optB88-vdW gives the Mo_Al defect in chalcopyrite copper aluminum ditelluride (1 in 8) a net spin moment of the cell of 1 μB and a largest spin moment on one atom of 0.875 μB.

DFT (LDA) gives a neutral Cu vacancy in CsCuCdSe2 (space group C2/m) (30-atom cell) (remark: doubtful) a net spin moment of the cell of 0.493 μB and a largest spin moment on one atom of 0.151 μB.

DFT (LDA) predicts that the V_Se⁰ defect (site 1 of 4) in Cr5NaSe8 (space group C2/m, No. 12) (28-atom cell) has a net spin moment of the cell of 32 μB and a largest spin moment on one atom of 3.769 μB.

AM05 predicts that the Sn_Al defect (site 2 of 2) in Al2ScB3N6 (space group Cm, No. 8) (1 in 6) (remark: doubtful) has a net spin moment of the cell of 0.001 μB and a largest spin moment on one atom of 0.000 μB.

r²SCAN+rVV10 predicts that vanadium on the Mg site in antifluorite magnesium germanide (space group Fm-3m, No. 225) (1 in 32) has a net spin moment of the cell of 3 μB and a largest spin moment on one atom of 2.474 μB.

DFT-PBEsol predicts that the Co_Si defect in K2NiF4-type dicalcium silicate (1 in 5) has a net spin moment of the cell of 1 μB and a largest spin moment on one atom of 0.635 μB.

DFT (LDA) gives the Si_Sb defect (site 2 of 4) in a sheet of ordered Sb2Se1.5Te1.5 (1 in 8) (remark: doubtful: the moment doesn't fit the electron count, so bands are partly filled on this k-mesh) a net spin moment of the cell of 0.713 μB and a largest spin moment on one atom of 0.164 μB.

DFT-PBEsol gives the Pb_i⁰ defect in Cr2PbK2O8 (space group R-3m, No. 166) (26-atom cell) a net spin moment of the cell of 2 μB and a largest spin moment on one atom of 0.640 μB.

r²SCAN+SOC predicts that Cr substituting for Nb in KNbO3 (space group P4mm) (25% Cr) has a net spin moment of the cell of 1 μB, a largest spin moment on one atom of 1.058 μB and a largest orbital moment on one atom, in size of 0.020 μB.

rVV10 gives the Te_I defect (next to 1 Li and 2 Sc) in ScLiI4 (space group C2/m, No. 12) (1 in 24) a net spin moment of the cell of 1 μB and a largest spin moment on one atom of 0.423 μB.

CAM-B3LYP gives a neutral Rb vacancy in Cs3RbHg2Sn2 (space group Pm) (32-atom cell) a net spin moment of the cell of 1 μB and a largest spin moment on one atom of 0.219 μB.

r²SCAN+rVV10 predicts that the Te_Br defect (2-fold site) in CdInBr3 (space group Pnma, No. 62) (1 in 24) has a net spin moment of the cell of 1 μB and a largest spin moment on one atom of 0.266 μB.